antiparallel ZrSe₂ homobilayer with an interlayer registry midway between AbC AcB and AbC BaC, vertical pressure Pz = 4 GPa, site labels in bottom-up order, uppercase anions by HSE06-D3(BJ) on r2SCAN+rVV10 geometries (remark: not checked against measurements; sensitive to the layer spacing, which this method didn't relax) -> relative stacking energy (enthalpy) with AbC AcB set to zero 47.04 meV per unit cell
Sb-substituted Ge (Fd-3m, dopant site fraction 3.12%, dopant density 1.4×10²¹ cm⁻³), periodic charge-neutral doping, pristine r2SCAN lattice constants, SOC not included, using the L-valley conduction band edge by LAK on r2SCAN geometries (remark: the same calculation in HSE06 missed its lab check; the sampled k-points may miss some valleys) -> absorption-edge upshift ΔE (undoped host + jellium, same electron concentration n) 0.470 eV, m*e,opt of the undoped host at matched carrier density with jellium compensation 0.214 m0, bare plasma energy of the jellium-doped host at the same electron density 2.97 eV
conversion of CH₃C(O)OOH and SiH₂(GeH₃)₂ to CH₃COOH and SiH₂(GeH₃)(OGeH₃) in an aqueous medium, 1 mol dm⁻³ in pure water, undissociated forms, no explicit solvent by r2SCAN-D4/SMD//B3LYP-D4 (remark: checked against only a few measurements) -> reaction Gibbs energy ΔrG at 25 °C -401.4 kJ/mol
aqueous cleavage of the Ge-F bond of [GeF5-F]²⁻ by water (helped by HF), microsolvated by 3 additional H2O, c(etchant) = 1 mol/L, dissociative path by r2SCAN-D4/SMD//B3LYP-D4 (remark: this method missed its lab check; the change with temperature is unreliable; continuum solvation is poor at so high a charge) -> decadic logarithm of the Eyring–Polanyi rate per bond in s⁻¹ at 80 °C with etchant at 1 mol dm⁻³ 0.1
reaction Ru(cymene)(chd)(g) + 32 H2O(g) → Ru(s) + 16 CO2(g) + 43 H2(g), chd: 1,3-cyclohexadiene, cymene: p-cymene by optB88-vdW//rev-vdW-DF2 (remark: this method missed its lab check, putting depositions too far uphill) -> ΔE_rxn (electronic) 14.12 eV, Gibbs free energy of reaction at 200 °C and 1 bar partial pressure of each gas -6.96 eV, Gibbs free energy of reaction at 300 °C and 1 bar partial pressure of each gas -9.76 eV, Gibbs free energy of reaction at 400 °C and 1 bar partial pressure of each gas -12.67 eV
As dangling bond (backed by one As, one Ga and one In) with added Cl near the interface of Al2O3 on As-terminated In0.5Ga0.5As(001), 0.9 Å beneath the top (001) surface of In₀.₅Ga₀.₅As, As-terminated, in contact with Al₂O₃, interface 1 by HSE06 (remark: one site in one model; the passivant doesn't stay bonded at the defect; the defect moves or rebonds away from this site) -> net spin moment of the cell at charge -2 0.00 μB, d(Cl–Al), shortest bond of the Cl atom, q = -2 2.298 Å, intrinsic atomic orbital (IAO) partial charge of Cl in charge state -2 -0.21 e
N₂(a) → 2 N(a), NiAl(110), Al/Ni termination by harmonic transition-state theory on r2SCAN+rVV10//rev-vdW-DF2 (remark: the same calculation in rev-vdW-DF2 missed its lab check on barriers) -> lg(k_fwd/s⁻¹) at 200 °C -8.5, lg(k_fwd/s⁻¹) at 300 °C -5.0, lg(k_fwd/s⁻¹) at 400 °C -2.5, log10 of the reverse reaction rate per site in s⁻¹ at unit coverages and 300 °C -11.8, log10 γ at 300 °C, γ = reaction probability per gas-surface collision -18.5
AlN(10-10), with one F on each top Al and one H on each top N, after adsorbing 8.6 HF per nm², removal of one surface atom as NH3(g), cell area 0.93 nm² by RPBE//r2SCAN+rVV10 (remark: not checked against measurements; a rebuilt layer, which a real surface needn't reach; an upper bound) -> E_removal (easiest site found, any ligands from the surface) 1.25 eV